DFT results

DFT (r2SCAN) gives an O atom (bonded to 2 In and 2 Zn; 2.47 Å from the defect) at interstitial H (charge -1; as H on metal; nearest metals Ga at 1.6 Å, Zn at 2.3 Å, Zn at 2.5 Å, In at 3.1 Å and Ga at 3.1 Å) in melt-quenched amorphous InGaZnO$_4$ (quench rate 270 K/ps) (remark: such values missed their lab check; a learned potential made the glass; usually not the lowest form at this charge) a C_Q(¹⁷O) of -1.98 MHz and an asymmetry parameter of the nuclear quadrupole interaction of 0.17. HSE06 on r2SCAN geometries gives an O atom (bonded to 3 In and 1 Zn; 2.78 Å from the defect) at an O vacancy holding one H (charge +1; as H on metal; the missing O was bonded to 4 In and 1 Zn; nearest metals Zn at 1.9 Å, In at 2.4 Å, In at 2.6 Å, In at 2.8 Å and In at 2.8 Å) in indium zinc oxide (amorphous, 5 In per 1 Zn) (remark: such values missed their lab check; a learned potential made the glass) a C_Q(¹⁷O) of 1.47 MHz.